{"formula": "LaRh3Sb2", "sg": "C2/m", "xc": "r2SCAN meta-GGA", "volume [Å³ per atom]": 20.1}
{"formula": "SrAg₆Sn₂", "sg": "P4/mmm", "xc": "r2SCAN meta-GGA", "volume [Å³ per atom]": 22.1}
{"formula": "Bi₂Se", "sg": "P3̄m1", "xc": "rev-vdW-DF2", "volume [Å³ per atom]": 31.2}
{"formula": "CuRuO₄", "sg": "Pnc2", "xc": "r2SCAN meta-GGA", "volume [Å³ per atom]": 10.0}